Computed values

pristine Pd(111), surface Pd atom (bonded to H and 9 Pd; level with the adsorbate-free surface's top heavy atom; one of 6 alike) beside reacted SiH4 (split into SiH (on Pd) and 3 × H (on Pd)), θ = 0.95 nm⁻² by r2SCAN+rVV10 (remark: other products may be lower) => interatomic distance between bonded Pd and H atoms 1.77 Å, min. Pd-Pd bond distance 2.70 Å, longest Pd-Pd bond distance 2.79 Å